DFT results

| Compound | Space group | System | Method | Remark | γ_surf [J/m²] |
|---|---|---|---|---|---|
| orthorhombic CuInP4(010) surface | No. 22 | - | r²SCAN | - | 0.9 |
| tetragonal HgZn2Be7Te10(001) surface | No. 115 | - | r2SCAN+rVV10 | may be polar | 1.1 |
| SrLaGa3O7 | Cmm2 | (221) surface | r²SCAN | - | 1.1 |
| Nb6IrSi | Pmna | (012) surface | r²SCAN | - | 2.5 |